Calculated properties

DFT-PBE gives a sheet of MoSSe an ionization potential of 5.59 eV.